Calculated properties

[GGA-PBEsol] tetragonal Ba2Mg in I4/mmm: in-plane ρλ product = 16.79 10⁻¹⁶ Ω m², (ρλ)_c = 28.72 10⁻¹⁶ Ω m², Poisson's ratio (Hill) = 0.218, longitudinal acoustic velocity (polycrystalline average) = 2.595 km s⁻¹, polycrystalline shear wave velocity = 1.558 km s⁻¹, elastic-constant Debye temperature T_D = 142.8 K
[r²SCAN] rhombohedral Ta2AlC in R-3m: in-plane ρλ product = 8.866 10⁻¹⁶ Ω m², (ρλ)_c = 9.754 10⁻¹⁶ Ω m²
[r²SCAN] hexagonal LuO in P6_3/mmc: in-plane ρλ product = 24.01 10⁻¹⁶ Ω m², (ρλ)_c = 6.459 10⁻¹⁶ Ω m²
[r²SCAN] tetragonal PtAgCu in I4mm, same cell size and shape as AuAgCu: in-plane ρλ product = 8.314 10⁻¹⁶ Ω m², (ρλ)_c = 13.10 10⁻¹⁶ Ω m²
[AM05] fluorite-type CoSi2 in Fm-3m, +1% biaxial strain in the (001) plane: in-plane ρλ product = 9.104 10⁻¹⁶ Ω m², (ρλ)_c = 9.565 10⁻¹⁶ Ω m², strain energy = 1.824 meV per atom, avg. in-plane stress (+ = tension) = 2.387 GPa
[r²SCAN] tetragonal TiTaWAg in P4mm: in-plane ρλ product = 10.09 10⁻¹⁶ Ω m², (ρλ)_c = 8.406 10⁻¹⁶ Ω m²
[r²SCAN] tetragonal WTaMoRu in P4mm, same cell size and shape as TiTaMoRu: in-plane ρλ product = 13.21 10⁻¹⁶ Ω m², (ρλ)_c = 18.25 10⁻¹⁶ Ω m²
[GGA-PBEsol] Ca2CuPtN in P4/mmm: in-plane ρλ product = 93.24 10⁻¹⁶ Ω m², (ρλ)_c = 40.95 10⁻¹⁶ Ω m², Poisson's ratio (Hill) = 0.268, longitudinal acoustic velocity (polycrystalline average) = 4.762 km s⁻¹, polycrystalline shear wave velocity = 2.682 km s⁻¹, elastic-constant Debye temperature T_D = 344.1 K
[GGA-PBEsol] tetragonal RuRh2Al3 in P4/mmm: in-plane ρλ product = 14.12 10⁻¹⁶ Ω m², (ρλ)_c = 19.12 10⁻¹⁶ Ω m², Poisson's ratio (Hill) = 0.260, longitudinal acoustic velocity (polycrystalline average) = 6.803 km s⁻¹, polycrystalline shear wave velocity = 3.877 km s⁻¹, elastic-constant Debye temperature T_D = 543.8 K
[GGA-PBEsol] BaCa2LaCu in P4/mmm: in-plane ρλ product = 27.42 10⁻¹⁶ Ω m², (ρλ)_c = 18.52 10⁻¹⁶ Ω m², Poisson's ratio (Hill) = 0.266, longitudinal acoustic velocity (polycrystalline average) = 3.371 km s⁻¹, polycrystalline shear wave velocity = 1.903 km s⁻¹, elastic-constant Debye temperature T_D = 188.4 K
[r²SCAN] trigonal Ta2CN in P3m1: in-plane ρλ product = 14.15 10⁻¹⁶ Ω m², (ρλ)_c = 8.787 10⁻¹⁶ Ω m²
[r²SCAN] hexagonal WTaCu2 in P-6m2: in-plane ρλ product = 6.689 10⁻¹⁶ Ω m², (ρλ)_c = 13.81 10⁻¹⁶ Ω m²